ordered Ga0.6Al0.4P0.8Sb0.2 [R3m] / DFT-r2SCAN / calculated band gap 0.3 eV
Ag2RuO2F4 [C2/m] / DFT-PBEsol / volume 14 Å³ per atom